| crystal | symmetry | case | theory | remark | result |
|---|---|---|---|---|---|
| hexagonal Fe₂BC | No. 187 | - | EV93 | - | net magnetization 0.1 μB per atom |
| trigonal PdTe₂ | No. 164 | -3% isotropic strain within the (101̄0) plane | r2SCAN+SOC | doubtful | strain energy E_s 11.98 meV per atom |
| hexagonal FePdS₂ | No. 187 | - | DFT-PBEsol | doubtful | net magnetization 0.3 μB per atom |
| orthorhombic Y₂AlSi | No. 38 | - | DFT (r2SCAN) | - | near-Fermi-level density of states (DOS, window half-width ≈ 0.2 eV) 0.615 states/eV per atom; average Fermi velocity 3.387 10⁵ m/s; isotropic shear modulus μ (Hill approximation) 56.86 GPa; aggregate Young's modulus Y (VRH) 137.6 GPa; Poisson's ratio from the Hill-averaged bulk and shear moduli 0.210; speed of sound (longitudinal, polycrystalline) 6.133 km/s |
| orthorhombic NbRu₂Al₆ | No. 69 | - | PBEsol+DMFT | - | maximum long-time d-shell magnetic moment in the paramagnetic phase 0.682 Bohr magnetons; largest equal-time local magnetic moment of any d shell 1.854 Bohr magnetons; quasiparticle mass enhancement 1/Z 1.360 |
| rhombohedral ordered SnSe₀.₂Te₀.₈ | No. 166 | - | DFT-PBEsol | - | crystallographic density D_x 6.534 g cm⁻³; mean nearest-neighbour (NN) spacing 3.095 Å; a 4.402 Å; lattice constant c 53.73 Å; mean Se-site bond distance (CN = 6) 2.999 Å |
| tetragonal Sc₂PtGa | No. 123 | - | r2SCAN+rVV10 | - | V/N 18 Å3/atom |
| Ruddlesden-Popper Sr₂TiO₄ | No. 139 | +1.5% biaxial strain in (001), no Poisson relaxation | vdW-DF-cx | doubtful: the differences between the cells may be largely numerical noise or rounding | effective mass of electrons 0.62 m0 |
| Hf2FeIr3 | Cmmm | - | DFT-PBEsol | - | speed of sound (longitudinal, polycrystalline) 4.473 km/s; polycrystalline transverse sound velocity 2.288 km/s; elastic Debye temperature θ_D 307.0 K |
| hexagonal MoP | - | +2.4% [112̄0]/[0001] shear strain | r2SCAN+D3(BJ)-ATM | - | near-Fermi-level density of states (DOS, window half-width ≈ 0.2 eV) 0.368 states/eV per atom; average Fermi velocity 6.448 10⁵ m/s; strain energy E_s 4.677 meV per atom; τ 4.356 GPa |
| Au2CdGeS3Te | Cm | - | DFT (LDA) | - | near-Fermi-level density of states (DOS, window half-width ≈ 0.2 eV) 0.046 states/eV per atom |
| HfS3 | P21/m | +1.5% uniaxial strain along [100] | DFT (LDA) | - | V/N 19 Å3/atom |
| RbDyO2 | R-3m | - | OFR2 | doubtful: the average over energy may be far from the value at the Fermi level itself, and can even change the other way | near-Fermi-level density of states (DOS, window half-width ≈ 0.2 eV) 1.062 states/eV per atom |
| rhombohedral SnTe₂ | No. 166 | pressurized to 2 GPa | LDA (VWN) | - | near-Fermi-level density of states (DOS, window half-width ≈ 0.2 eV) 0.540 states/eV per atom |
| orthorhombic Fe₂CoB₂ | No. 71 | pressurized to 10 GPa | DFT-PBEsol | - | longest center-to-vertex distance in the Fe coordination polyhedron 2.696 Å; volume change -3.363 % |
| trigonal BaFeSbO₆ | No. 149 | (101̄0)-layered antiferromagnetic order | DFT-PBEsol | - | max. atomic spin moment m_s 2.243 Bohr magnetons; total energy with respect to the ferromagnetically initialised solution -15.60 meV per Fe atom |